Computed values

rev-vdW-DF2 predicts that the saddle point for O migration into the Ru(0001) surface (O coverage 1.7 atoms/nm², between the most stable surface site and the most stable subsurface site up to 2.15 Å deep) has an O local-mode frequency, lower of two normal to the migration path, host frozen of 461 cm^-1 and a ν⊥(O) (higher of two modes perpendicular to the path, fixed host) of 666 cm^-1.
r2SCAN+rVV10//rev-vdW-DF2 predicts that SiH2CH3(ads) on Si-terminated t-MoSi2(112) (F precoverage = 14.5 nm⁻²) (periodic surface cell of 1.24 square nanometres) (remark: the same calculation in rev-vdW-DF2 missed its lab check on clean surfaces; the surface itself rearranges; the layer has a lower arrangement that the search missed; may include a further rebuilding of the surface) has a formation energy relative to CH4(g), SiH4(g) and H2(g) of 0.23 eV and a weakening of adsorption relative to the clean surface (positive if weaker) of 0.90 eV.
transition-state theory on r2SCAN+rVV10 gives the reaction O-H* + MoCl5 → O-MoCl4* + HCl at a full inhibitor layer of trichloro(propyl)silane (bound by Si(nPr)Cl3 + H* → SiC3H7Cl2* + HCl; 2.7 per nm²) on amorphous Al2O3 with 7.2 OH/nm² (A = 1.11 nm², P = 10 Pa) (remark: not checked against measurements; one patch of a glass that a learned potential made; the slab has a lower form; with estimated vibrations) a lg(r_net / s⁻¹) per site, competing pathways excluded, T = 250 °C of -6.0, a lg(r_net / s⁻¹) per site, competing pathways excluded, T = 400 °C of -4.9 and a lg(r_net / s⁻¹) per site, competing pathways excluded, T = 550 °C of -4.2.
transition-state theory on optB88-vdW//r2SCAN+rVV10 predicts that the reaction [C2H5O]* + MoCl5 → Cl* + [C2H5O]MoCl4 at a full inhibitor layer of ethanol (bound by EtOH + OH* → C2H5O* + H2O; 4.7 per nm²) on amorphous Ta2O5 with 4.7 OH/nm² (A = 1.27 nm², P = 10 Pa) (remark: not checked against measurements; in the adsorbed product the ligand only bridges to the surface; one patch of a glass that a learned potential made; the slab has a lower form; with estimated vibrations) has an Arrhenius activation energy for product desorption into the gas phase at 400 °C of 1.13 eV and a log10 of the first-order rate constant for desorption of the gaseous product in s⁻¹ at 400 °C of 9.9.
ωB97M-V//ωB97X-D3(BJ) gives the electron-attachment-induced cleavage of vapor-phase SiCl2(SH) into neutral SiCl(SH) and the atomic chlorine anion (remark: not checked against measurements) a thermochemical threshold at 0 K of -0.88 eV.
optB88-vdW//rev-vdW-DF2 predicts that decomposition of adsorbed CCHC(O)CHCC to adsorbed CCCHCO and adsorbed CHC on the Mo(110) surface (remark: the same calculation in rev-vdW-DF2 missed its lab check) has a forward barrier Ea,fwd, referenced to the adsorbed reactant of 1.12 eV.
DFT (r2SCAN) gives a Zn atom (bonded to 3 O; to 4 O without the defect; 1.98 Å from the defect) at an O vacancy (charge 0; the missing O was bonded to 1 Ga and 3 Zn; nearest metals Zn at 1.5 Å, Ga at 1.7 Å, Zn at 2.0 Å, Zn at 3.1 Å and Zn at 3.2 Å) in amorphous Ga-Zn oxide (Ga:Zn = 1:2) (remark: such values missed their lab check; a learned potential made the glass) a nuclear quadrupole coupling constant C_Q of ⁶⁷Zn of -35.3 MHz and an EFG tensor asymmetry of 0.78.
DFT (r2SCAN) predicts that a substitutional F impurity at the N site (FN) in c-BN (in the q = +2 charge state) has a F–B distance to the 4 nearest B neighbors of 1.82 angstrom and a F–B bond-stretching force constant (4 nearest B neighbours) of -5.0 eV/Å².
CCSD(T)//PBE0-D3(BJ) gives the gas-phase reaction La(OtBu)3 + NH3 → La(NH2)(OtBu)2 + tBuOH (remark: not checked against measurements) a ΔH_298K for the reaction of 91.8 kJ mol⁻¹.
a mean-field microkinetic model on optB88-vdW//rev-vdW-DF2 (worse than guessing on published processes) gives Rh thermal ALD process [RhCl(PF3)2]2/CH3CH(CH3)OH on Rh(111) (doses: 10 Pa for 2 s then 100 Pa for 10 s, with 5 s purges) (remark: this model missed its lab check; unlimited, CVD-like growth from an endless supply of gas) a net Rh atom uptake per ALD cycle at 400 °C of 1.5 atoms/nm².
HSE06 on r2SCAN geometries gives heavily boron-doped 3C-SiC (F-43m, doping concentration 1.8×10²¹ cm⁻³, 3.7% C-site substitution) (periodically repeated neutral dopants, lattice constants fixed at the undoped r2SCAN values, no SOC) (remark: not checked against measurements; its carriers are neither clearly free nor bound; the valence band edge is ill-defined) a computed ⟨E⟩ − Ev of the minority-spin impurity band in the bandgap of 0.47 eV, a computed onset of the impurity band in the gap (minority spin, VBM set to zero) of -0.02 eV, a computed in-gap impurity band (IB) upper edge for minority spin (VBM = 0) of 0.72 eV, a degree of filling of the minority-spin dopant band in the forbidden gap of 56 %, a proportion of the impurity-induced minority-spin gap states residing on boron of 22 % and a weight of the minority-spin in-gap impurity band on the neighbors of B of 21 %.
harmonic transition-state theory on r2SCAN+rVV10//rev-vdW-DF2 gives SiH2CH3* → CH3* + SiH2* on TiSi2(021) (C49, Si-term., a < c < b) (remark: the same calculation in rev-vdW-DF2 missed its lab check on barriers) a 200 °C forward rate constant, log10(k/s⁻¹) of -2.8, a 300 °C forward rate constant, log10(k/s⁻¹) of -0.1, a 400 °C forward rate constant, log10(k/s⁻¹) of 1.8 and a log10 kb (s⁻¹ per site, unit coverages) at 300 °C of -1.2.
scalar-relativistic CCSD(T) predicts that the H + Ga system (two neutral atoms in free space) (lowest state found, classical two-body scattering using the repulsive portion of V(R), COM collision energy) (remark: not checked against measurements) has a σm at 100 eV of 0.805 Å², a σm at 300 eV of 0.358 Å², a σm at 1000 eV of 0.130 Å² and a σm at 3000 eV of 0.0403 Å².
r2SCAN+rVV10 gives the band of the antisymmetric N-H stretch of hydrogen-bonded NH2 bonded to Si (one mode per cell) at the reacting site before the step N-MoF5* + NH3 → N-MoF4(NH2)* + HF (earlier: MoF6 binds at N-H and loses F as HF; one surface proton had also moved) on β-Si3N4(0001) with 6.0 NH2 and 6.0 NH per nm² (1.5 nm² cell) (remark: such values missed their lab check in r2SCAN+rVV10) a band position (harmonic approximation) of 3575 cm^-1 and an ω_harm (D in place of H) of 2634 cm^-1.
DFT-PBEsol predicts that the antipolar Pbca phase of Hf0.5Zr0.5O2 with Ga and Nb substituted on 12.5% and 12.5% of the cation sites, respectively (unstressed, disorder represented by a single Hf12Zr12Ga4Nb4O64 quasirandom cell) (remark: not checked against measurements) has a shortest edge length of the pseudo-cubic unit cell of 4.956 angstrom, a middle pseudocubic lattice parameter of 5.021 angstrom and a largest of the three pseudocubic cell lengths of 5.185 angstrom.
B3LYP-D4/C-PCM predicts that the second intermediate in the aqueous cleavage of the Si-N bond of SiF3-NHSiH3 (a cluster model of silicon nitride) by OH⁻ (3 further explicit waters, etchant at 1 mol/L, associative path; at this point: adduct) has an interatomic distance r(Si-N) for the bond to the departing group of 1.976 angstrom, a d(Si–O) of the new bond of 1.619 angstrom and an angle between the newly formed bond and the leaving-group bond of 94 deg.
rev-vdW-DF2 gives SiH2I2 on the Ru/Si-terminated CsCl-type RuSi(110) surface (remark: this method missed its lab check) an adsorption energy (negative values indicate binding) of -1.89 eV and a formation energy relative to HI(g), SiH4(g) and H2(g) of -3.22 eV.
hybrid DFT (HSE06) predicts that interstitial N (N_i) in monoclinic HfO2 (net magnetization 1 μB (q = -2), 0 μB (q = -3)) (remark: one charge is never the lowest (negative U); the same atoms are lower as another defect) has a mass-weighted structural difference ΔQ = (Σ mi ΔR_i²)^½ between charge states -2 and -3 of 7.46 amu^½ Å and a ΔR_max between charge states -2 and -3 of 0.46 angstrom.
ωB97M-V//r2SCAN+rVV10 predicts that the etch step (*O)3Si(OH) + HF(g) → (*O)3SiF + H2O(g) (HF replacing OH) on silanol-terminated alpha-cristobalite SiO2 (101) surface, 4.9 OH nm⁻², all single silanols (in-plane supercell area: 1.63 nm2) (remark: not checked against measurements) has an adsorption energy E_ads prior to reaction, with negative values for exothermic adsorption of -0.60 eV, an energy of the separated products relative to the separated reactants of -0.22 eV, a reaction energy from the separated reactants to the separated products, at the best site found of -0.31 eV, a reaction energy from the separated reactants to the adsorbed products, before desorption of -0.58 eV and an energy change on desorption of the gaseous product of 0.36 eV.
scalar-relativistic LDA predicts that the Fe + Ta system (two neutral atoms in free space) (lowest-energy electronic solution found, vs. two non-interacting atoms) (remark: not checked against measurements; lacks spin-orbit coupling, which matters here) has an interaction energy at a separation of 1 Å of 115.8 eV, an interaction energy at a separation of 1.1 Å of 64.52 eV, an interaction energy at a separation of 1.2 Å of 34.17 eV, an interaction energy at a separation of 1.3 Å of 16.03 eV, an interaction energy at a separation of 1.4 Å of 5.481 eV and an interaction energy at a separation of 1.5 Å of -0.458 eV.
B2GP-PLYP-D3(BJ)//ωB97X-D3(BJ) predicts that the gas-phase dissociation AlH(SiMe3) → AlH + SiMe3 (remark: not checked against measurements) has a bond strength (BDE, 0 K) of 1.54 eV.
DFT-PBEsol gives h-BN-like Zn0.67Mg0.33O with 16.7% Be substitution on the cation sublattice, layers constrained to be planar (unstressed, disorder represented by a single Zn24Mg16Be8O48 quasirandom cell) (remark: not checked against measurements) a ΔE vs. wurtzite (B4) of 104.7 meV per formula unit.
HSE06 (partly with r2SCAN force constants) + T-matrix and Boltzmann transport predicts that a substitutional Sb impurity at the Si site (SbSi) in 4H-SiC (4H phase, 1×10²⁰ cm⁻³ defects on Si h sites, charge state +1, without free-carrier scattering, orientationally averaged) (remark: the same calculation in r2SCAN missed its lab check on dopants that give free carriers; the defect's scattering is probably a little low; from a small supercell, whose images affect the defect strongly) has a κph at room temperature for a 20 nm phonon-boundary scattering length of 26.3 W/(m K), a κph at room temperature for a 100 nm phonon-boundary scattering length of 55.8 W/(m K) and a κph at room temperature for a 1000 nm phonon-boundary scattering length of 90.5 W/(m K).
r2SCAN with half a core hole gives an O atom (of a hydroxyl; neighbours In at 2.13 Å (which has 5 O), In at 2.16 Å (6 O); H at 0.973 Å; 0.97 Å from the defect) at interstitial H (charge +1; as a hydroxyl; nearest metals In at 2.6 Å, In at 2.7 Å, Ga at 2.9 Å, In at 3.0 Å and Ga at 3.1 Å) in amorphous In-Ga-Zn oxide (In:Ga:Zn = 3:1:2) (1 eV broadening, energy scale calibrated to ZnO's measured peak) (remark: such values missed their lab check; a learned potential made the glass) an O K-edge onset energy (σ = 0.25 Mb) of 533.85 eV, a centroid energy of the O K-edge absorption spectrum between 528 and 548 eV of 539.77 eV, an energy of the 1st of 2 peaks in the oxygen K-edge X-ray absorption spectrum of 538.9 eV and an E_peak (O K-edge XAS, 2nd of 2 peaks) of 546.2 eV.